With r2SCAN, we obtain for VCrW [I4mm] a D(E) averaged from about 0.2 eV below to about 0.2 eV above E<sub>F</sub> of 0.460 states/eV per atom and a mean carrier speed at the Fermi energy of 6.066 10⁵ m/s.

Calculations on In<sub>2</sub>B<sub>2</sub>P<sub>3</sub>As [P-4m2] with HSE06 yield a volume of 18.3 Å³/atom.

Calculations on L10 VPt (+2% isotropic strain within the (001) plane) with r2SCAN yield a lowest zone-center optical phonon frequency (negative if imaginary) of 164.7 cm^-1.

Calculations on InAl<sub>3</sub>P<sub>3</sub>Sb [P3m1] with LDA yield a formation enthalpy of -0.34 eV atom⁻¹.

Calculations on Sn<sub>7</sub>Ge<sub>4</sub>Si [P3m1] with MACE-MPA-0 (machine-learned potential) yield a lowest zone-center optical phonon frequency (negative if imaginary) of 19.89 cm^-1.

With PBEsol, we obtain for RbMgSbCl<sub>6</sub> [P312] a lowest zone-center optical phonon frequency (negative if imaginary) of 31.25 cm^-1, a one-third of the trace of the high-frequency dielectric tensor of 3.045, a n<sub>∞</sub> (orientational average) of 1.745 and a birefringence Δn (n<sub>e</sub> − n<sub>o</sub>) of -0.168.

Calculations on Ag2CdI4 [P-42m] with GFN1-xTB (tight binding) yield a volume of 38.3 Å³/atom.

Calculations on TiNb<sub>2</sub>MoN<sub>4</sub> [Pmm2] with r2SCAN yield an a-axis length of 2.927 angstrom, a lattice constant b of 5.487 angstrom, a cell parameter along the c axis of 5.066 angstrom, a theoretical density of 7.871 g/cm3 and a mean nearest-neighbour (NN) spacing of 2.161 angstrom.